Simulation summary

Crystal, Symmetry, Case, Method, Remark, Result
CaSn2O5, P-1, electrons, r2SCAN + SOC, -, Seebeck coefficient at 900 K (doping 1e+18 per cm³) -498 μV/K; Seebeck coefficient at 900 K (doping 1e+19 per cm³) -302 μV/K; Seebeck coefficient at 900 K (doping 1e+20 per cm³) -128 μV/K
GeIr2Se5, P2/m, electrons, r2SCAN + SOC, "The undoped crystal's own electrons and holes change the coefficient by 10 μV/K or more up to 10¹⁸ per cm³ at 600 K and up to 10¹⁹ at 900 K, and the second set's often at heavier doping and lower temperature too. Those values hang on the gap, and on giving electrons and holes the same relaxation time. r2SCAN usually makes a gap too narrow. HSE06 gives these bands a gap of 1.30 eV", highest power factor over relaxation time (300 K) 4.9 ×10¹⁰ W/(m K² s); highest power factor over relaxation time (600 K) 10 ×10¹⁰ W/(m K² s); highest power factor over relaxation time (900 K) 16 ×10¹⁰ W/(m K² s)